Calculated properties

InGaAlSb3 (P3m1), (11-20) surface, 4.4 Å film by PBE+D3 => ionization energy 4.77 eV
MgO (Fm-3m), (110) surface, 6.0 Å film by MS2 => ionization energy 4.83 eV; vs lab value: MgO (Fm-3m): ionisation energy = 9.1 eV (UPS)
AlGaNAs(112̄0) slab (P3m1), thickness t = 7.1 Å by DFT-PBEsol => ionization energy 5.01 eV
LaYO3 (P-3m1), (11-20) surface, 7.5 Å film by DFT-HSE06 => ionization energy 4.94 eV
Mg4SSe3 (R3m), (11-20) surface, 10.3 Å film by DFT (LDA) => ionization energy 6.36 eV
HfSSe (P3m1), sheet, 1 layer by PBE+D3(BJ) => ionization energy 5.70 eV
Hg₅SeTe₄(010) slab (Cm), thickness t = 9.1 Å by HSEsol => ionization energy 5.48 eV
NaCl-type MgSe(001) slab, thickness t = 5.4 Å by DFT-PBEsol => ionization energy 5.61 eV